Calculated properties

orthorhombic Fe3Co2Ni7 in Pmmm | EAM (force field) (remark: without LO-TO splitting) | highest Γ-point phonon frequency 311 cm^-1
AlB2-type YB2 | PET-OMat-S (machine-learned potential) (remark: without LO-TO splitting) | highest Γ-point phonon frequency 609 cm^-1
tetragonal YAlN2 in P4/mmm | PET-MAD-S 1.6 (machine-learned potential) (remark: without LO-TO splitting) | highest Γ-point phonon frequency 617 cm^-1
trigonal Al2InGa3As6 in P31m, (0001) biaxial strain, ε∥ = +1.6%, ε⊥ = 0 | GGA-PBEsol (remark: without LO-TO splitting) | highest Γ-point phonon frequency 344 cm^-1
rhombohedral ordered HgSe0.5Te0.5 in R3m | Stillinger-Weber (force field) (remark: without LO-TO splitting) | highest Γ-point phonon frequency 206 cm^-1
WGe2SiO8 in Cmm2 | PET-MAD-S 1.6 (machine-learned potential) (remark: without LO-TO splitting) | highest Γ-point phonon frequency 836 cm^-1
monoclinic Sn7SSe3Te3 in Cm | PET-OMat-S (machine-learned potential) (remark: without LO-TO splitting) | highest Γ-point phonon frequency 177 cm^-1
trigonal AlBN2 in P3m1, +1% equibiaxial strain in (0001) | GGA-PBEsol (remark: without LO-TO splitting) | highest Γ-point phonon frequency 1017 cm^-1